Crystal & System & Method & Remark & Result \\
\hline
Zn0.125Cd0.125Mg0.75S0.75Se0.25/MgS0.8125Se0.125Te0.0625 on GaAs(110) & - & HSE06 + spin-orbit coupling & - & conduction band offset of MgS₀.₈₁₂₅Se₀.₁₂₅Te₀.₀₆₂₅ with respect to Zn₀.₁₂₅Cd₀.₁₂₅Mg₀.₇₅S₀.₇₅Se₀.₂₅ 0.297 eV; valence band offset of Zn₀.₁₂₅Cd₀.₁₂₅Mg₀.₇₅S₀.₇₅Se₀.₂₅ with respect to MgS₀.₈₁₂₅Se₀.₁₂₅Te₀.₀₆₂₅ -0.226 eV; calculated energy gap of Zn₀.₁₂₅Cd₀.₁₂₅Mg₀.₇₅S₀.₇₅Se₀.₂₅ 3.536 eV; calculated energy gap of MgS₀.₈₁₂₅Se₀.₁₂₅Te₀.₀₆₂₅ 3.607 eV \\
largely disordered Zr₃Al in contact with HfO₂, with 7 O/nm² at the interface & - & r2SCAN meta-GGA & a learned potential made the glass & vacuum work function of the separated metal slab 3.650 eV \\
P6/mmm La10Si8O3(10-10) on P-6m2 NbN(10-10) & - & r2SCAN+rVV10 & - & work of interfacial separation 2.04 J m-2; shortest interatomic distance across the interface 1.79 Å; V_CPD -2.56 eV \\
Ru (0001) coating on tetragonal zirconia-structured ZrO₂ (001) & - & r2SCAN+rVV10 & this method failed a lab check: a work of adhesion's change between two substrates & work of separation (WoS) 1.66 J m-2; W_ad (capped at 2γ_metal) 1.66 J m-2; Young's contact angle 119 degrees \\
CoF₂ (101) on Li₂O (111) & - & r2SCAN+rVV10 & - & work of interfacial separation 0.77 J m-2; shortest interatomic distance across the interface 1.89 Å; interface dipole potential 1.99 eV \\
Hf₀.₈Ti₀.₂O₁.₂₂N₀.₅₂/4H-SiC heterojunction & - & r2SCAN meta-GGA & a learned potential made the glass & density of the insulating layer 8.510 g/cm^3; insulator's high-frequency relative permittivity ε_∞ 5.384 \\
N-terminated diamond (111)–α-FeSi₂ interface & - & r2SCAN meta-GGA & - & γ_int 5.59 J m-2 \\
Ge-for-Al or Ge-for-In substitution at the heterointerface of In₀.₅Al₀.₅As on (001)-oriented InP & 1.43·10¹⁴ at./cm² & HSE06 hybrid DFT & - & relative energy (In site in bulk-like InP vs. main interface site) 0.13 eV; E(In site, 1st atomic layer of InP) − E(main interface site) 0.07 eV; energy at the In site in the second atomic layer of In₀.₅Al₀.₅As relative to the main interface site 0.00 eV; relative energy (In site in bulk-like In₀.₅Al₀.₅As vs. main interface site) 0.00 eV \\
AlYO₃/Si heterojunction & - & dielectric-dependent PBE0 & a learned potential made the glass; this method failed its lab check & calculated gate dielectric bandgap 6.418 eV \\
ZrS₂ (0001)/ZnSiO₃ (110) stack & - & r2SCAN+rVV10 with HSE06 band edges & - & valence band offset of ZrS₂ with respect to ZnSiO₃ 2.32 eV; conduction band offset of ZrS₂ with respect to ZnSiO₃ -1.56 eV \\
P63/mmc AlTi4N3(0001) on Pnma NdRhO3(100) & - & r2SCAN+rVV10 with HSE06 band edges & this method failed a lab check: a barrier's change between two metals on one substrate; 4f levels left out & Schottky barrier to the conduction band 0.63 eV; Schottky barrier to the valence band 1.64 eV \\
InSe on WS2 & - & r2SCAN+rVV10 with HSE06 band edges & - & conduction band offset of InSe with respect to WS₂ -0.235 eV \\